First-principles data

- zinc-blende InAs (F-43m): rev-vdW-DF2 formation energy per atom -0.21 eV/atom; vs observed: formation enthalpy -58.6 kJ/mol (298 K)
- triclinic Ti3HfLa2Ba2O10N2 (P1): r2SCAN formation energy per atom -3.25 eV/atom
- cubic Lu4C3 (I-43d): r2SCAN formation energy per atom -0.50 eV/atom
- monoclinic Zn3Se2S (Cc): r2SCAN formation energy per atom -0.89 eV/atom